{"compound": "GeO2 with Ga impurities at 10^18 cm⁻³, grown at 1100 °C under conditions corresponding to 0.3 on a scale from anion-poor (0) to anion-rich (1)", "method": "r²SCAN", "E_F(300 K) [eV]": 0.119, "log₁₀(solubility/cm⁻³)": 18.98}
{"compound": "crystal of ZnO grown under hydrogen at 10^−2 bar, anion share 1 and a temperature of 725 °C, with lithium doping of 10^15 per cm³", "method": "r²SCAN", "remark": "hydrogen from H2 or its compound with the anion, whichever gives it the lower chemical potential", "E_F(300 K) [eV]": 0.295, "thermal ionisation energy of the acceptor [eV]": 0.234, "log₁₀(solubility/cm⁻³)": 20.55, "solute supersaturation Δμ [eV]": -1.64}
{"compound": "cubic GaN crystal with 10^16.2 magnesium atoms per cubic centimeter, grown at 1200 °C and anion share 1 in a hydrogen ambient of 10^−2 bar and subsequently heat-treated at 975 °C", "method": "r²SCAN", "remark": "hydrogen from H2 or its compound with the anion, whichever gives it the lower chemical potential", "E_F(300 K) [eV]": 0.227, "thermal ionisation energy of the acceptor [eV]": 0.127}